Calculations on a neutral vacancy on the Ge sublattice (site 1 of 7) in Sn2Ge7C3 [Cm, no. 8] (48-atom cell) with DFT-r2SCAN yield a density of states within about 0.4 eV of the Fermi energy of 0.157 states/eV per atom.
Calculations on W3Pd13 [Amm2, no. 38] with DFT-HSE06 yield a density of states within about 0.4 eV of the Fermi energy of 0.509 states/eV per atom.
With DFT-r2SCAN, we obtain for a neutral vacancy on the Ga sublattice (9-fold site) in Hf3Co2Ga4 [P3, no. 143] (27-atom cell) a density of states within about 0.4 eV of the Fermi energy of 0.508 states/eV per atom.
Calculations on Au substituting for Zn in Pt9CuZn2 [P4/mmm] (12.5% Au) with vdW-DF2 yield a density of states within about 0.4 eV of the Fermi energy of 0.794 states/eV per atom.
With DFT-PBEsol, we obtain for Zr2Ti2CrN5 [I4mm, no. 107] (remark: not the ground state) a density of states within about 0.4 eV of the Fermi energy of 0.383 states/eV per atom, a degree of spin polarisation around EF of -2.72 % and a maximum atom-resolved spin moment of 2.161 μ_B.
With DFT-r2SCAN, we obtain for P on the C site (site 3 of 8) in TaNbC2 [R3m, no. 160] (12.5% P) a density of states within about 0.4 eV of the Fermi energy of 0.351 states/eV per atom.
Calculations on NpH2 [Fm-3m] with HSE12 (remark: not the ground state) yield a density of states within about 0.4 eV of the Fermi energy of 0.322 states/eV per atom, a degree of spin polarisation around EF of 56.49 % and a maximum atom-resolved spin moment of 2.793 μ_B.
With DFT-PBEsol, we obtain for Sc2Co3In [P63/mmc, no. 194] a density of states within about 0.4 eV of the Fermi energy of 1.073 states/eV per atom, a degree of spin polarisation around EF of -37.43 %, a Voigt–Reuss–Hill shear modulus of 35.75 GPa, a Hill-averaged Young's modulus of 97.96 GPa, an elastic stiffness coefficient c11 of 209.4 GPa and an elastic stiffness coefficient c12 of 95.05 GPa.